Simulation summary

Q: What does PET-OMat-S (machine-learned potential) give for the neutral point defect Ge_Si (next to 2 Ge and 8 Mo) in V2Mo8Ge3Si3 [C2, No. 5] (32-atom supercell, referenced to the pure elements)?
A: The defect formation enthalpy ΔH_f is 0.88 eV.

Task: estimate the DFT (PBE) result for the (10-10) surface of Ca2PbF6 [P-3m1] (3.5 Å film).
Answer: surface formation energy 0.38 J/m2

Task: estimate the RPBE result for the point defect In_Sn (site 2 of 3) in SnSiC2 [P3m1, No. 156] (substituted fraction x = 1/9) (remark: doubtful).
Answer: net spin magnetisation per cell 0.250 μ_B and largest atomic spin magnetic moment 0.040 μ_B

Q: What does DFT (PBE) give for a (11-20) surface slab of calcium disilicide (CaSi2) (t ≈ 10 Å, outermost Ca atoms replaced with Sr)?
A: The vacuum work function is 3.45 eV.

Task: estimate the HSE06@PBE result for rock-salt aluminum nitride.
Answer: calculated E_gap 5.98 eV
Experiment gives AlN (2H, P63mc) a band gap of 6.2 eV (300 K).

Q: What does revPBE+D3(BJ) give for the neutral point defect V_Zn in hexagonal zinc sulfide (biaxial ε_∥ = -1% on (0001), 36 atoms/cell)?
A: The calculated widest band gap in the vicinity of the Fermi level is 2.260 eV and the calculated electronic gap between occupied and empty levels is 0.000 eV.
When undoped ZnS (2H, P63mc) is measured, the band gap is 3.91 eV (2 K, gap at Gamma).

Task: estimate the DFT-LDA result for the neutral point defect H_i in Ti2SSe3 [P3m1, No. 156] (24 atoms per supercell).
Answer: DOS within ~0.4 eV of E_F 0.349 states/eV per atom

Task: estimate the r2SCAN meta-GGA result for a two-dimensional structure of SnBiSbS4 (remark: doubtful).
Answer: electron affinity 5.17 eV

Q: What does rev-vdW-DF2 give for the point defect Sc_Mo in WMoTe4 [P-6m2, No. 187] (substituted fraction x = 1/4) (remark: doubtful: the moment doesn't fit the electron count, so bands are partly filled on this k-mesh)?
A: The calculated widest band gap in the vicinity of the Fermi level is 0.384 eV and the calculated electronic gap between occupied and empty levels is 0.000 eV.

Q: What does DFT (PBE) give for the (11-20) face of diniobium carbide (Nb2C) [P-3m1, No. 164] (thickness t = 7.8 Å)?
A: The DOS within ~0.2 eV of E_F is 0.629 states/eV per atom.

Task: estimate the MACE-MPA-0 (machine-learned potential) result for the (11-20) surface of Al2AsP [P3m1] (7.9 Å film).
Answer: surface formation energy 0.64 J/m2

Task: estimate the r2SCAN meta-GGA result for a (10-10) surface slab of potassium hexafluororhodate(IV) (K2RhF6) (~10 Å thick).
Answer: largest atomic spin magnetic moment 0.580 μ_B